Q: What does PBEsol give for Al2YScO6 in Imm2?
A: The lowest zone-center optical phonon frequency (negative if imaginary) is -81.42 cm⁻¹, the average ε∞ is 4.390 and the direction-averaged n(0) is 2.095.